Computed values

Calculations on a free-standing (010) slab of polar orthorhombic (Pca21) ZrO2 with 6 cation layers (polar axis c, 2×1 cell, bare, doped with 2 N for O and 1 O vacancy per 54 Å² cell, dopants in the second cation layer) with r2SCAN on r2SCAN+rVV10 geometries (remark: the same calculation in r2SCAN+rVV10 missed its lab check; the doped film is only metastable; includes a rearrangement of a face with the dopants in the middle) yield a segregation energy E_seg relative to the slab center (negative = favorable) of -0.076 eV per N.
Calculations on a freestanding (111)-oriented monoclinic HfO2 (P21/c) thin film with a thickness of 6 cation layers (bare, doped with 2 N for O and 1 O vacancy per 49 Å² cell, dopants in the outermost cation layer) with r2SCAN on r2SCAN+rVV10 geometries (remark: the same calculation in r2SCAN+rVV10 missed its lab check) yield a segregation energy E_seg relative to the slab center (negative = favorable) of -0.595 eV per N.
Calculations on an unsupported ultrathin film of rutile-phase GeO2 (P42/mnm) consisting of 6 cation planes parallel to (110) ((2×1) supercell, clean surfaces, 2 N_O + 1 V_O per 36 Å², dopants in the outermost cation layer) with r2SCAN on r2SCAN+rVV10 geometries (remark: the same calculation in r2SCAN+rVV10 missed its lab check) yield a segregation energy E_seg relative to the slab center (negative = favorable) of -0.928 eV per N.
With r2SCAN+rVV10, we obtain for an unsupported ultrathin film of rutile-phase TiO2 (P42/mnm) consisting of 6 cation planes parallel to (110) (2×1 cell, bare faces, 2 nitrogen in place of oxygen and 1 oxygen vacancy per 38 Å² cell, dopants in the second cation layer) (remark: this method missed its lab check) a segregation energy E_seg relative to the slab center (negative = favorable) of -0.003 eV per N.
Calculations on a freestanding (101)-oriented tetragonal Hf0.5Zr0.5O2 (P42/nmc) thin film with a thickness of 6 cation layers (indexed on a 3.6 × 3.6 × 5.2 Å cell, Hf and Zr in alternate planes, bare, doped with 1 N for O and 1 F for O per 45 Å² cell, dopants in the second cation layer) with LDA on r2SCAN+rVV10 geometries (remark: the same calculation in r2SCAN+rVV10 missed its lab check; the doped film is only metastable; the doped film is only metastable with the dopants in the middle) yield a segregation energy E_seg relative to the slab center (negative = favorable) of -0.143 eV per N.